Computed values

Compound; Symmetry; System; Method; Remark; Result; measured
Ca2CuO2Br2; -; sheet; r2SCAN+SOC; doubtful; density of states within about 0.4 eV of the Fermi energy 0.111 states/eV per atom; -
rhombohedral Mg1 O2 Zn1; R3̄m, no. 166; -; PBE; -; "theoretical largest energy gap near the Fermi level 2.396 eV; theoretical HOMO-LUMO gap 2.396 eV"; Mg0.5Zn0.5O (alloy): band gap 4.5 eV (film)
willemite-II Si3N4; I-43d; -; PBE+D3; -; "theoretical largest energy gap near the Fermi level 4.016 eV; theoretical HOMO-LUMO gap 4.016 eV"; Si3N4 (amorphous): band gap 5.0 eV (approximate value)
CsCl-type PdCu; -; v_Cu (q = 0) center, cell size N_atoms = 32; PBE; doubtful; density of states within about 0.4 eV of the Fermi energy 0.731 states/eV per atom; -
SnSSe; -; sheet; WC; doubtful; E_vac − E_VBM 6.07 eV; -
monoclinic Co1 Cu1 (001) surface; P2/m, no. 10; slab thickness = 12.1 Å; r2SCAN; -; theoretical bandgap energy 0.00 eV; -
cubic Ba1 Ge1 O6 Sr1 Zr1; F4̄3m, no. 216; La_Ba center, substitution level 1/4; r2SCAN; -; "lattice parameter a 8.006 angstrom; average distance from the dopant site to its 12 nearest neighbors 2.760 angstrom; volumetric strain based on volume per atom -0.370 %"; -
B1 LiCl (110) surface; -; slab thickness = 14.3 Å; optB88-vdW; -; CBM depth below vacuum 1.46 eV; -
orthorhombic Br4 Hf2 N4 Ti1 Zr1; Fmm2, no. 42; ultrathin sheet, layer number N = 1; r2SCAN+D3(BJ); -; energy of cleavage 0.25 J/m²; -
cubic Ba1 O12 Sr3 Zr4; Im3̄m, no. 229; -; SevenNet-0+D3(BJ) (machine-learned potential); doubtful: the cell and its end members may not have kept one structure; energy relative to the composition-weighted average of BaZrO₃ and SrZrO₃ in their Pm3̄m forms 0.185 meV/atom; -
HfTaC2; P-4m2; -; LDA; -; incompressibility 215 GPa; -
Ta2O5; Pmmn; (010) surface, 13.1 Å film; PBE; -; γ_surf 0.61 J/m²; -
InBi; P4/nmm; (001) surface, 9.7 Å film; PBE; -; γ_surf 0.21 J/m²; -
trigonal Mg1 O4 Zn3 (112̄0) surface; P3m1, no. 156; slab thickness = 6.5 Å; PBEsol; -; E_vac − E_VBM 5.92 eV; -
trigonal Al2 C2 Nb1 Ti3; P3m1, no. 156; -; PBE; -; density of states within about 0.2 eV of the Fermi energy 0.354 states/eV per atom; -
trigonal Ge2 Sb1 Te5 Y1; P3m1, no. 156; As_Te center (next to 3 Sb), with 20% arsenic; r2SCAN; -; theoretical HOMO-LUMO gap 0.000 eV; -